- SrAu3Sn in P4/nmm: DFT (PBEsol) average volume per atom 23.5 Å³ per atom